DFT results

When MgB2O4 (space group Cccm) is calculated with DFT-PBEsol (remark: doubtful), the harmonic average of the effective mass of holes over crystal directions is 1.120 m_e.

When SrCaMgAsP (space group Cmc21) is calculated with DFT (r2SCAN), the mean clamped-ion dielectric constant is 7.414 and the n<sub>avg</sub> (long-wavelength limit, mean over directions) is 2.723.

We ran EV93 on Cs<sub>3</sub>AuO (cesium auride oxide) (space group P6<sub>3</sub>/mmc, No. 194) and found that its mean clamped-ion dielectric constant is 4.175 and its n<sub>avg</sub> (long-wavelength limit, mean over directions) is 2.043.

When STe<sub>2</sub> (space group Fmmm, No. 69) is calculated with vdW-DF3-opt2, the volume is 29.9 A^3/atom.

We ran DFT (r2SCAN) on AlGaAsSb (space group Cc, No. 9) and found that its a-axis length is 8.369 angstrom, its lattice parameter b is 8.369 angstrom, its c is 7.229 angstrom, its volumetric mass density is 4.717 g cm⁻³, its average nearest-neighbor distance ⟨d<sub>NN</sub>⟩ is 2.516 angstrom and its conventional unit cell angle β is 125.3 deg.

We ran DFT (r2SCAN) on MgSc<sub>2</sub>SiO<sub>6</sub> (space group R-3, No. 148) and found that its static dielectric constant is 15.7.

When W<sub>2</sub>Ru intermetallic (space group Cmmm, No. 65) is calculated with hybrid DFT (HSE06), the average DOS within approximately ±0.2 eV of the Fermi level is 0.559 states/eV per atom.

When V2Ru3Zn (space group P4/mmm) is calculated with r²SCAN+rVV10, the formation energy is -0.37 eV per atom.

When In<sub>2</sub>TeS (space group Pmn2<sub>1</sub>, No. 31) (+1.2% uniaxial strain along [001]) is calculated with DFT-PBEsol, the largest In–ligand distance in the first coordination shell is 2.882 angstrom and the mean ε<sub>trans</sub> is -0.669 %.

When PbGe (lead germanide) (space group Cm, No. 8) (on the lattice of SnGe) is calculated with DFT (LDA), the theoretical E<sub>gap</sub> is 0.00 eV.

When AlGa<sub>3</sub>As<sub>2</sub>Sb<sub>2</sub> (space group C2, No. 5) is calculated with DFT (r2SCAN) (remark: doubtful), the m<sub>e</sub>* is 0.06 m_e.

We ran DFT-PBEsol on V<sub>2</sub>CrFe intermetallic (space group Fm-3m, No. 225) (remark: without LO-TO splitting) and found that its highest-frequency Γ mode without LO–TO splitting is 303 1/cm.

When W<sub>4</sub>Nb<sub>3</sub>Mo intermetallic (space group Cm, No. 8) (+1.5% biaxial strain in the (001) plane, other dimensions held) is calculated with DFT (r2SCAN), the average DOS within approximately ±0.2 eV of the Fermi level is 0.495 states/eV per atom, the E(ε) − E(0) is 13.05 meV atom⁻¹ and the mean in-plane stress (negative in compression) is 8.099 GPa.

We ran DFT-PBEsol on LuScIn<sub>2</sub>N<sub>4</sub> (lutetium scandium indium nitride) (space group I4/mmm, No. 139) (at 8 GPa) (remark: without LO-TO splitting) and found that its highest-frequency Γ mode without LO–TO splitting is 516 1/cm.

We ran EAM (force field) on PtAu2Cu (space group Cmmm) and found that its G<sub>Hill</sub> is 42.57 GPa, its VRH Young's modulus is 118.5 GPa, its Poisson's ratio (Hill) is 0.392, its aggregate compressional wave velocity V<sub>P</sub> is 3.645 km/s, its shear sound speed (polycrystalline) is 1.535 km/s and its elastic Debye temperature θ<sub>D</sub> is 209.6 K.

We ran GW (G0W0@PBEsol) on LiSc<sub>2</sub>TaO<sub>6</sub> (lithium scandium tantalum oxide) (space group R3, No. 146) and found that its theoretical E<sub>gap</sub> is 6.36 eV.